Computed values

## Al4As2PSb in No. 6
B3LYP results
computed band gap: 2.00 eV

## (010)-oriented gamma-yttrium disilicate surface in No. 14, thickness t = 5.4 Å
HSE06@PBE results
computed band gap: 5.41 eV

## (10-10)-oriented Sc2CO surface in No. 166, thickness t = 5.6 Å
DFT (LDA) results
D(E) averaged from about 0.2 eV below to about 0.2 eV above EF: 0.517 states/eV per atom

## (10-10)-oriented NiAs-type manganese antimonide surface in No. 194, thickness t = 14.2 Å
DFT-PBE results
average nearest-neighbor distance ⟨dNN⟩: 2.722 Å
separation of the film's two opposite outermost atomic planes: 12.99 Å
minimum interatomic distance: 2.694 Å

## HfPtSe4 in No. 164
DFT (LDA) results
D(E) averaged from about 0.4 eV below to about 0.4 eV above EF: 0.171 states/eV per atom

## B1 zirconium nitride, S substituting for N (SN), site fraction 1/16
revTPSS results
remark: doubtful: it includes the strain energy of another functional's geometry
ΔE_sub: 2.22 eV

## GeSi4C in No. 156, As substituting for Ge (AsGe), ε_biaxial = -2%, strain plane (0001) in the ordered-cell basis, doping level 1/4
DFT-PBE results
remark: doubtful: it includes the strain energy of another functional's geometry
ΔE_sub: 0.02 eV

## GeSi4 in C2/m, Ga substituting for Ge, 1 in 6
DFT-PBEsol results
computed gap between the highest occupied and lowest unoccupied levels: 0.000 eV

## YSn3 in Pm-3m
DFT-PBEsol results
computed band gap: 0.00 eV

## ordered In0.25Ga0.75Sb in No. 215
DFT-r2SCAN results
mean atomic volume: 30.4 Å^3/atom

## Hf3S4Se2 in Cm, As substituting for Se (site 2 of 2), 1 in 6
rev-vdW-DF2 results
computed largest spacing between adjacent energy levels near the Fermi level: 0.281 eV
computed gap between the highest occupied and lowest unoccupied levels: 0.000 eV

## (101)-oriented cobalt distannide surface in No. 140, thickness t = 10.4 Å
DFT-PBE results
D(E) averaged from about 0.2 eV below to about 0.2 eV above EF: 0.797 states/eV per atom